K2HgCl4 (C2/m) by PBEsol → VRH shear modulus G 8.39 GPa, polycrystalline Young's modulus (Hill) 21.98 GPa, νH 0.310, longitudinal acoustic velocity (polycrystalline average) 2.953 km s⁻¹, vt (polycrystal) 1.548 km s⁻¹
CaAgCu3Ni (Cm) by SevenNet-0 (machine-learned potential) → VRH shear modulus G 34.55 GPa, polycrystalline Young's modulus (Hill) 92.73 GPa, CaAgCu4–CaAgNi4 mixing energy (F-43m endmembers as reference) 1.069 meV atom⁻¹, νH 0.342, longitudinal acoustic velocity (polycrystalline average) 4.436 km s⁻¹, vt (polycrystal) 2.174 km s⁻¹
Fe4Co3Pd (I4_1/amd) by EAM (force field) → VRH shear modulus G 65.09 GPa, polycrystalline Young's modulus (Hill) 174.8 GPa, C11 217.7 GPa, C12 165.9 GPa, C13 169.4 GPa, C33 226.9 GPa
Au4Cu (I4/mmm) by MACE-MPA-0 (machine-learned potential) → VRH shear modulus G 23.08 GPa, polycrystalline Young's modulus (Hill) 65.45 GPa, νH 0.418, longitudinal acoustic velocity (polycrystalline average) 3.129 km s⁻¹, vt (polycrystal) 1.175 km s⁻¹, elastic-constant Debye temperature TD 154.6 K